First-principles data

K8Sr4Hg4BiSb3As4 (Pm) | r2SCAN+rVV10 | density 5.26 g/cm3 | decomposition energy (negative if stable) 21 meV/atom | cohesive energy per atom 2.46 eV per atom